magnesium tantalum nitride (MgTaN₂) [R3̄m] by DFT-r2SCAN -> resistivity–mean free path product in the basal plane 8.180 10⁻¹⁶ Ω m², ρ0 × λ (∥ c) 41.19 10⁻¹⁶ Ω m²
Ca₄GeP [P4/mmm] by DFT-PBEsol -> resistivity–mean free path product in the basal plane 32.31 10⁻¹⁶ Ω m², ρ0 × λ (∥ c) 25.96 10⁻¹⁶ Ω m², Poisson's ratio (Hill) 0.248, isotropic aggregate VP 5.412 km/s, transverse sound velocity vt of the polycrystalline aggregate 3.133 km/s, elastic-constant Debye temperature TD 342.2 K
ordered ScTe₀.₅Se₀.₅ [P6̄m2], +3% [0001] uniaxial strain by DFT-PBEsol -> resistivity–mean free path product in the basal plane 19.66 10⁻¹⁶ Ω m², ρ0 × λ (∥ c) 14.97 10⁻¹⁶ Ω m², elastic strain energy 5.239 meV/atom, uniaxial stress (tension positive) 2.152 GPa
face-centered cubic Pt, (111) in-plane biaxial strain of +1.5% by optB86b-vdW -> resistivity–mean free path product in the basal plane 3.864 10⁻¹⁶ Ω m², ρ0 × λ (∥ c) 3.240 10⁻¹⁶ Ω m², elastic strain energy 6.071 meV/atom, average in-plane stress (σxx + σyy)/2 (tensile > 0) 4.308 GPa
strontium magnesium palladium silicide (SrMgPdSi₂) [I4̄m2] by DFT-PBEsol -> resistivity–mean free path product in the basal plane 18.27 10⁻¹⁶ Ω m², ρ0 × λ (∥ c) 16.89 10⁻¹⁶ Ω m², Poisson's ratio (Hill) 0.246, isotropic aggregate VP 5.606 km/s, transverse sound velocity vt of the polycrystalline aggregate 3.254 km/s, elastic-constant Debye temperature TD 401.0 K
Rh-Cu-Al compound Rh₃CuAl₂ [P4/mmm] by DFT-PBEsol -> resistivity–mean free path product in the basal plane 9.508 10⁻¹⁶ Ω m², ρ0 × λ (∥ c) 16.26 10⁻¹⁶ Ω m², Poisson's ratio (Hill) 0.295, isotropic aggregate VP 6.176 km/s, transverse sound velocity vt of the polycrystalline aggregate 3.328 km/s, elastic-constant Debye temperature TD 471.3 K
Sr2AuAg [P4/mmm] by DFT-r2SCAN -> resistivity–mean free path product in the basal plane 11.91 10⁻¹⁶ Ω m², ρ0 × λ (∥ c) 12.29 10⁻¹⁶ Ω m²
yttrium gallium silicide (YGa₂Si₂) [P3̄m1] by DFT-PBEsol -> resistivity–mean free path product in the basal plane 14.85 10⁻¹⁶ Ω m², Poisson's ratio (Hill) 0.286, isotropic aggregate VP 5.293 km/s, transverse sound velocity vt of the polycrystalline aggregate 2.899 km/s, elastic-constant Debye temperature TD 357.0 K